Task: estimate the band alignment in G0W0 (on r2SCAN's bands) result for a (0 0 1)-oriented CaHg₃Cd₃O₆(OH)Cl surface (space group C2/m) (remark: the crystal distorts in a learned potential).
Answer: ionisation energy by G0W0 9.13 eV and electron affinity by G0W0 at the most stable face 6.54 eV

Q: What does band alignment in G0W0 (on r2SCAN's bands) give for a (1 0 0)-oriented Al₃SbTe₃ surface (space group Pmm2)?
A: The ionisation energy by G0W0 is 6.05 eV and the electron affinity by G0W0 at the most stable face is 4.16 eV.

Q: What does G0W0 from r2SCAN, with the vacuum from r2SCAN give for the (100) surface of SrNdGaO4 (space group Pna21) (against: CdTe) (remark: 4f levels left out)?
A: The ionisation energy by G0W0 is 5.86 eV and the electron affinity by G0W0 is -0.24 eV.

Task: estimate the band alignment in G0W0 (on r2SCAN's bands) result for the (10-10) surface of SiP2O7 (space group P63/m) (remark: about 1.0 eV less on a face of like energy).
Answer: ionisation energy by G0W0 14.02 eV and electron affinity by G0W0 at the most stable face 3.87 eV

Task: estimate the band alignment in G0W0 (on r2SCAN's bands) result for a (0 0 1)-oriented ZrW₂O₈ surface (space group C2).
Answer: ionisation energy by G0W0 10.02 eV and electron affinity by G0W0 at the most stable face 6.91 eV

Q: What does band alignment in G0W0 (on r2SCAN's bands) give for the (001) surface of KNa3Ga4Te8 (space group Cc) (remark: from the mean of two faces 0.4 eV apart)?
A: The ionisation energy by G0W0 is 6.07 eV, the electron affinity by G0W0 is 3.78 eV, the margin for making hydrogen at pH 7 by G0W0 is 0.25 eV, the margin for making oxygen at pH 7 by G0W0 is 0.82 eV and the limiting margin for splitting neutral water by G0W0 at the most stable face is 0.25 eV.

Task: estimate the band alignment in G0W0 (on r2SCAN's bands) result for a (0 1 0)-oriented Cd₆Zn(SH)S₆Cl surface (space group Cm).
Answer: ionisation energy by G0W0 7.08 eV and electron affinity by G0W0 at the most stable face 4.23 eV

Q: What does band alignment in G0W0 (on r2SCAN's bands) give for a (0 0 1)-oriented SnMoO₄F₂ surface (space group P1̄)?
A: The ionisation energy by G0W0 is 10.86 eV and the electron affinity by G0W0 at the most stable face is 5.54 eV.

Task: estimate the band alignment in G0W0 (on r2SCAN's bands) result for a (0 0 1)-oriented Cs₃Li₂GeAsP₂ surface (space group C2/m).
Answer: ionisation energy by G0W0 2.25 eV and electron affinity by G0W0 at the most stable face 0.14 eV

Task: estimate the band alignment in G0W0 (on r2SCAN's bands) result for a (011̄1)-oriented SrMg₂N₂ surface (space group P3̄m1).
Answer: ionisation energy by G0W0 3.98 eV and electron affinity by G0W0 at the most stable face 0.57 eV

Q: What does band alignment in G0W0 (on r2SCAN's bands) give for a (0 0 1)-oriented Ga₆SnO₁₀F₂ surface (space group C2/m)?
A: The ionisation energy by G0W0 is 11.71 eV and the electron affinity by G0W0 at the most stable face is 7.08 eV.

Q: What does band alignment in G0W0 (on r2SCAN's bands) give for a (0 1 0) slab of NbO₂(NO₃) (space group C2/c)?
A: The ionisation energy by G0W0 is 9.34 eV and the electron affinity by G0W0 at the most stable face is 6.32 eV.

Q: What does band alignment in G0W0 (on r2SCAN's bands) give for a (1 0 0)-oriented ordered Cs₀.₅Rb₀.₅Si surface (space group C2/c)?
A: The ionisation energy by G0W0 is 2.99 eV and the electron affinity by G0W0 at the most stable face is 0.60 eV.

Q: What does band alignment in G0W0 (on r2SCAN's bands) give for a (1 0 0)-oriented CsAl₃Sb₂Te₂ surface (space group I4̄m2)?
A: The ionisation energy by G0W0 is 5.39 eV and the electron affinity by G0W0 is 3.14 eV.

Q: What does band alignment in G0W0 (on r2SCAN's bands) give for the (100) surface of SnTeO4F2 (space group P21/c) (remark: about 2.7 eV less on a face of like energy)?
A: The ionisation energy by G0W0 is 11.06 eV and the electron affinity by G0W0 at the most stable face is 7.77 eV.

Task: estimate the G0W0 from r2SCAN, with the vacuum from r2SCAN result for a (0 1 0)-oriented Tl₂HgCdInTa₃O₁₄ surface (space group C2/c) (remark: from the mean of two faces 0.6 eV apart; a learned potential puts a cut that couldn't be used 0.16 J/m² lower).
Answer: ionisation energy by G0W0 8.48 eV and electron affinity by G0W0 6.16 eV